Calculated properties

crystal	symmetry	case	functional	remark	result
rhombohedral Zr3Ta2C5	R-3m	neutral tantalum vacancy, Ta-rich conditions	r2SCAN	ends as Zr on Ta's site beside a vacancy of Zr	formation energy 5.74 eV
tetragonal barium calcium tungstate (Ba2CaWO6)	I4/m	antisite calcium on the barium sublattice, at the chemical potential limit most favorable to the defect	r2SCAN with HSE06 band edges	-	formation energy with Fermi level in mid gap 0.82 eV
Ag3VO4	C2/c	on the r2SCAN structure	G0W0 from PBE	-	calculated band gap 1.93 eV
tetragonal BaEuAg2Te2F2	P4mm	-	r2SCAN+U	-	Curie Weiss temperature -3.6 K
MgH2 (101)/PbI2 (0001) [4H polytype] interface	-	-	r2SCAN+rVV10 with HSE06 band edges	this method missed its lab check	valence offset (film less substrate) -0.11 eV; conduction offset (film less substrate) 2.71 eV
tetragonal BaSrLa2Ir	P4/mmm	-	r2SCAN	-	field gradient Vzz (La) -8.95 ×10²¹ V/m²; field gradient's asymmetry (La) 0.43; quadrupole coupling size (La) 44.6 MHz; highest NQR line (La) 9.37 MHz
triclinic (O2)RhF6	P-1	-	r2SCAN+rVV10	-	energy above hull 0.0 meV/atom; cohesive energy 3.05 eV/atom; states at Fermi level 0.27 per eV per atom; unenhanced Sommerfeld coefficient 5.85 mJ/(mol K²); density 3.49 g/cm³
SrPdAuAl2	P4/nmm	197Au Mössbauer spectrum	r2SCAN	-	quadrupole splitting (Au) 0.78 mm/s; field gradient Vzz (Au) 7.38 ×10²¹ V/m²; field gradient's asymmetry (Au) 0.00